Computed values

vdW-DF3-opt2 predicts that Hg₂HfI₆ (R3̄) has a total magnetic moment per atom of 0.00 μ_B/atom.

r²SCAN+U gives Na2MnCl6 (R3) a total magnetic moment per atom of 0.33 μ_B/atom.

DFT (PBE) gives V₂CN (R3̄m) a total magnetic moment per atom of 0.00 μ_B/atom.

r2SCAN meta-GGA gives Ba₃NbN₃ (P6₃/m) a total magnetic moment per atom of 0.00 μ_B/atom.

r²SCAN+rVV10 predicts that VOCl (vanadium(III) oxychloride) (Pmmn) has a total magnetic moment per atom of 0.00 μ_B/atom.

HSEsol predicts that CsLuSiS₄ (P2₁/c) has a total magnetic moment per atom of 0.00 μ_B/atom.

r²SCANh gives LaCoO₃ (lanthanum cobaltite) (P1̄) a total magnetic moment per atom of 0.40 μ_B/atom. In the lab, LaCoO3 (phase not stated) shows a saturation moment per atom of 0.12 μB (10 K, tensile-strained epitaxial film on LSAT(110), magnetization curve).

r²SCANh gives Hf₂AsON (P3m1) a total magnetic moment per atom of 0.00 μ_B/atom.

r²SCAN+U gives FeVO₃ (R3c) a total magnetic moment per atom of 0.00 μ_B/atom. Experiment gives FeVO3 (phase not stated) a saturation moment per atom of 0.03 μB (4.2 K, at 11 kG, weak net moment, vibrating coil magnetometer).

DFT (PBE) gives Pd7Se2 (P21/c) a total magnetic moment per atom of 0.00 μ_B/atom.

r2SCAN meta-GGA predicts that KBiCl₂F₆ (P6₃/mmc) has a total magnetic moment per atom of 0.00 μ_B/atom.

r2SCAN meta-GGA gives GdIn₃O₆ (P3̄m1) a total magnetic moment per atom of 0.00 μ_B/atom.

r²SCAN+rVV10 gives MgBeF₄ (I4̄) a total magnetic moment per atom of 0.00 μ_B/atom.

r2SCAN meta-GGA predicts that MnZn3 (P63/mmc) has a total magnetic moment per atom of 0.91 μ_B/atom.

HSEsol gives CsKHg₂Cl₆ (I422) a total magnetic moment per atom of 0.00 μ_B/atom.

r2SCAN meta-GGA gives Hf₃V₃Ga₂B (P6̄2m) a total magnetic moment per atom of 0.00 μ_B/atom.